DFT results

When intact adsorbed SiMe3(NMe2) on clean Cu(100) surface (surface concentration Γ = 0.99 nm⁻²) is calculated with r2SCAN on r2SCAN+rVV10 geometries, the work function with the adsorbate is 3.38 eV.
We ran r2SCAN on r2SCAN+rVV10 geometries on intact adsorbed Co(CO)3(NO) on clean Ru(0001) surface (surface concentration Γ = 0.99 nm⁻²) (remark: partly dissociated, with a bond stretched by over 18%) and found that its work function with the adsorbate is 5.50 eV.
We ran r2SCAN on r2SCAN+rVV10 geometries on the adsorbed product of the step O-H* + SiH3(NiPr2) → O-SiH3* + HNiPr2 on (111)-oriented TiN with O on every N site of the next growth layer and H attached to one of every three such O atoms (surface concentration Γ = 1.08 nm⁻²) (remark: an idealized termination; the product may have lower forms) and found that its work function with the adsorbate is 3.71 eV.
When intact adsorbed Ti(NMe2)4 on clean W(110) surface (surface concentration Γ = 0.88 nm⁻²) is calculated with r2SCAN on r2SCAN+rVV10 geometries (remark: at best metastable, as a reacted form is lower), the work function with the adsorbate is 3.21 eV.
We ran r2SCAN on r2SCAN+rVV10 geometries on intact adsorbed MoCl5 on clean (100) facet of the cubic polymorph of TaN (distorted structure) (surface concentration Γ = 0.65 nm⁻²) (remark: the thin slab distorts; the surface is metastable, as it has a lower form; may be in another magnetic state) and found that its work function with the adsorbate is 4.81 eV.
We ran r2SCAN on r2SCAN+rVV10 geometries on intact adsorbed tBuOH on clean Ir(111) surface (surface concentration Γ = 0.98 nm⁻²) and found that its work function with the adsorbate is 4.35 eV.